Computed values

- CoPtCu (P4mm): SevenNet-0 (machine-learned potential) lowest optical phonon frequency at Γ (imaginary shown as negative) 53.86 cm-1
- ordered HfS<sub>0.5</sub>Se<sub>1.5</sub>, Sb-for-Se substitution (site 1 of 3) in a sheet, sublattice concentration 1/18: PBEsol E<sub>vac</sub> − E<sub>F</sub> 5.52 eV
- ordered GaP<sub>0.25</sub>As<sub>0.5</sub>Sb<sub>0.25</sub> (Pm), Ge-for-As substitution (site 1 of 2), sublattice concentration 1/8: r²SCAN cell parameter a 6.996 angstrom, lattice parameter b 4.030 angstrom, unit-cell edge length c 7.071 angstrom, average distance from the impurity site to the 4 nearest atoms 2.425 angstrom, change in average atomic volume -0.092 %
- In<sub>3</sub>B<sub>2</sub>P<sub>2</sub>As<sub>3</sub> (Cm): r²SCAN cell parameter a 20.72 angstrom, lattice parameter b 3.817 angstrom, unit-cell edge length c 5.387 angstrom
- Sr<sub>2</sub>HgP<sub>2</sub> (Cmc2<sub>1</sub>), Te-for-P substitution (8-fold site), sublattice concentration 1/12: r²SCAN cell parameter a 4.417 angstrom, lattice parameter b 16.65 angstrom, unit-cell edge length c 7.583 angstrom, average distance from the impurity site to the 8 nearest atoms 3.300 angstrom, change in average atomic volume 3.191 %
- Hf2CuGa (Fm-3m): r²SCAN+D3(BJ)+SOC mean density of states in a window of roughly ±0.2 eV centred on E<sub>F</sub> 0.289 states/eV per atom, mean magnitude of the group velocity on the Fermi surface 3.070 10⁵ m/s
- Ti<sub>3</sub>Nb<sub>3</sub>C<sub>2</sub>N<sub>4</sub> (Pm), neutral N vacancy (next to 5 Nb and 1 Ti), 24-atom host supercell: BEEF-vdW mean density of states in a window of roughly ±0.4 eV centred on E<sub>F</sub> 0.401 states/eV per atom
- V<sub>2</sub>HfMoO<sub>8</sub> (Cmm2): PBEsol (remark: without LO-TO splitting) ω<sub>max</sub>(Γ) 726 cm-1